{"formula": "ordered Ga0.5Al0.5N(100) surface", "sg": "Pmn2_1, orthorhombic", "case": "7.9 Å slab", "xc": "GGA-PBEsol", "surface energy γ [J/m2]": 2.15}
{"formula": "Ti2CO(11-20) surface", "sg": "R-3m, rhombohedral", "case": "7.5 Å slab", "xc": "MACE-MPA-0 (machine-learned potential)", "surface energy γ [J/m2]": 2.67}
{"formula": "ordered Ta0.5Nb0.5P(010) surface", "sg": "Pc, monoclinic", "case": "4.7 Å slab", "xc": "PET-OMat-S (machine-learned potential)", "surface energy γ [J/m2]": 2.00}
{"formula": "HfTi2CN2(001) surface", "sg": "Immm, orthorhombic", "case": "13.9 Å slab", "xc": "GGA-PBE", "surface energy γ [J/m2]": 2.57}
{"formula": "ordered W0.5Mo0.5(010) surface", "sg": "Cmmm, orthorhombic", "case": "4.4 Å slab", "xc": "GGA-PBEsol", "surface energy γ [J/m2]": 3.20}
{"formula": "hcp Zr(0001) surface", "case": "10.2 Å slab", "xc": "r²SCAN", "remark": "doubtful: it includes the strain energy of another functional's geometry", "surface energy γ [J/m2]": 1.81, "expt.": "Zr (α (hcp), P63/mmc): mean surface energy = 1.9 J/m²"}
{"formula": "WGeSi(110) surface", "sg": "I4mm, tetragonal", "case": "4.6 Å slab", "xc": "rev-vdW-DF2", "remark": "doubtful: it includes the strain energy of another functional's geometry", "surface energy γ [J/m2]": 2.13}
{"formula": "ZnCdMgO3(100) surface", "sg": "P2_1/m, monoclinic", "case": "11.0 Å slab", "xc": "BLYP", "remark": "doubtful: it includes the strain energy of another functional's geometry", "surface energy γ [J/m2]": 1.56}
{"formula": "Sc3InN4", "sg": "C2/m", "case": "(010) surface, 6.4 Å film", "xc": "MACE-MPA-0 (machine-learned potential)", "surface energy γ [J/m2]": 2.04}
{"formula": "ZrGe(001) surface", "sg": "Fm-3m, cubic", "case": "10.8 Å slab", "xc": "PET-OMat-S (machine-learned potential)", "surface energy γ [J/m2]": 0.89}
{"formula": "zinc-blende HfC", "sg": "F-43m", "case": "(110) surface, 7.1 Å film", "xc": "GGA-PBEsol", "surface energy γ [J/m2]": 2.14, "expt.": "HfC (phase not stated): mean surface energy = 1.825 J/m² (1773 K, multiphase equilibrium)"}
{"formula": "SrSi2(001) surface", "sg": "P4_132, cubic", "case": "6.5 Å slab", "xc": "LAK", "remark": "doubtful: it includes the strain energy of another functional's geometry", "surface energy γ [J/m2]": 0.90}
{"formula": "SnGe2O6(001) surface", "sg": "C2/c, monoclinic", "case": "5.3 Å slab", "xc": "GGA-PBEsol", "surface energy γ [J/m2]": 1.23}
{"formula": "B1 ZnO(110) surface", "case": "15.1 Å slab", "xc": "r²SCAN", "surface energy γ [J/m2]": 1.76}
{"formula": "ordered In0.5Ga0.5As(010) surface", "sg": "Cm, monoclinic", "case": "8.4 Å slab", "xc": "PET-OMat-S (machine-learned potential)", "surface energy γ [J/m2]": 0.47}
{"formula": "w-InN(11-20) surface", "case": "5.3 Å slab", "xc": "GGA-PBEsol", "remark": "doubtful: it includes the strain energy of another functional's geometry", "surface energy γ [J/m2]": 1.46}
{"formula": "AlIn4P4Sb(010) surface", "sg": "Cm, monoclinic", "case": "6.3 Å slab", "xc": "GGA-PBEsol", "remark": "doubtful: it includes the strain energy of another functional's geometry", "surface energy γ [J/m2]": 0.70}
{"formula": "Ag2BaS2(11-20) surface", "sg": "P-3m1, trigonal", "case": "6.6 Å slab", "xc": "GGA-PBE", "surface energy γ [J/m2]": 0.39}
{"formula": "rock-salt AlAs(001) surface", "case": "13.1 Å slab", "xc": "LDA (VWN)", "remark": "doubtful: it includes the strain energy of another functional's geometry", "surface energy γ [J/m2]": 0.61}
{"formula": "TiHf2N3(110) surface", "sg": "I4/mmm, tetragonal", "case": "8.9 Å slab", "xc": "PET-MAD-S 1.6 (machine-learned potential)", "surface energy γ [J/m2]": 1.42}
{"formula": "alpha-GeTe", "sg": "R3m", "case": "(11-20) surface, 6.3 Å film", "xc": "r²SCAN", "surface energy γ [J/m2]": 0.37}
{"formula": "AlBP2(010) surface", "sg": "Cm, monoclinic", "case": "6.6 Å slab", "xc": "PET-OMat-S (machine-learned potential)", "surface energy γ [J/m2]": 0.82}
{"formula": "beta-Si3N4(0001) surface", "case": "7.3 Å slab", "xc": "PBE+D3", "remark": "doubtful: it includes the strain energy of another functional's geometry", "surface energy γ [J/m2]": 2.93, "expt.": "Si3N4 (phase not stated): mean surface energy = 1.8 J/m² (powder, clean, not oxidised)"}
{"formula": "Ni2Pt(001) surface", "sg": "P2/m, monoclinic", "case": "12.5 Å slab", "xc": "PET-OMat-S (machine-learned potential)", "surface energy γ [J/m2]": 1.53}
{"formula": "Ti2PtZn", "sg": "P4mm", "case": "(110) surface, 4.6 Å film", "xc": "MACE-MPA-0 (machine-learned potential)", "surface energy γ [J/m2]": 1.33}
{"formula": "Ga2InP3(110) surface", "sg": "Cmc2_1, orthorhombic", "case": "11.7 Å slab", "xc": "PET-OMAD-S (machine-learned potential)", "surface energy γ [J/m2]": 0.70}
{"formula": "TiVO4", "sg": "Cmmm", "case": "(010) surface, 6.5 Å film", "xc": "PET-OMat-S (machine-learned potential)", "surface energy γ [J/m2]": 0.36}
{"formula": "AlCoO3(10-11) surface", "sg": "R-3, rhombohedral", "case": "7.9 Å slab", "xc": "LDA", "surface energy γ [J/m2]": 3.04}
{"formula": "CoRh(001) surface", "sg": "C2/m, monoclinic", "case": "11.8 Å slab", "xc": "r²SCAN", "remark": "doubtful: it includes the strain energy of another functional's geometry", "surface energy γ [J/m2]": 2.32}
{"formula": "cubic LaOF(110) surface", "sg": "F-43m, cubic", "case": "8.2 Å slab", "xc": "GGA-PBE", "surface energy γ [J/m2]": 0.63}
{"formula": "RbGeCl3", "sg": "P21/m", "case": "(100) surface, 16.4 Å film", "xc": "GGA-PBEsol", "surface energy γ [J/m2]": 0.12}
{"formula": "MoRu(11-20) surface", "sg": "R-3m, rhombohedral", "case": "8.3 Å slab", "xc": "PET-OMat-S (machine-learned potential)", "surface energy γ [J/m2]": 2.47}